DFT results

crystal & case & method & remark & result \\
\hline
reaction Rh(CH2CHCHCH2)(Cp)* → Rh(Cp)* + CH2CHCHCH2* on Rh(111) precovered with 10.2 O per nm² & A = 1.57 nm² & harmonic transition-state theory on optB88-vdW//rev-vdW-DF2 & the same calculation in rev-vdW-DF2 missed its lab check on clean surfaces' barriers; an adsorbate's ring lies on the surface, and has nearly left its metal; DFT didn't follow the whole path; may be too fast, as any rise to the separated fragments isn't counted & log10 of the forward rate constant in s⁻¹ at 200 °C 7.0; log10 of the forward rate constant in s⁻¹ at 300 °C 8.6; log10 of the forward rate constant in s⁻¹ at 400 °C 9.6 \\
step H₂O* + Cl* → HCl* + OH* on Ru(0001) with a preadsorbed Cl coverage of 5.9 nm⁻² & A = 1.02 nm² & harmonic transition-state theory on RPBE//rev-vdW-DF2 & - & log10 k_fwd (s⁻¹ per site, unit coverages) at 200 °C 0.5; log10 k_fwd (s⁻¹ per site, unit coverages) at 300 °C 2.7; log10 k_fwd (s⁻¹ per site, unit coverages) at 400 °C 4.3; log10 of the reverse rate coefficient in s⁻¹ per surface site at 300 °C, for unit coverages of the reacting species 13.1 \\
reaction Ir(MeCp)(chd)* + H* → Ir(chd)* + MeCpH* on Ir(211) & MeCpH: 1-methylcyclopentadiene, chd: 1,3-cyclohexadiene & harmonic transition-state theory on r²SCAN+rVV10//rev-vdW-DF2 & the same calculation in rev-vdW-DF2 missed its lab check on barriers; an adsorbate's ring lies on the surface, and has nearly left its metal; the saddle is only one stage's, and another may be higher; DFT didn't follow the whole path & log10 k_fwd (s⁻¹ per site, unit coverages) at 200 °C -12.1; log10 k_fwd (s⁻¹ per site, unit coverages) at 300 °C -7.7; log10 k_fwd (s⁻¹ per site, unit coverages) at 400 °C -4.7 \\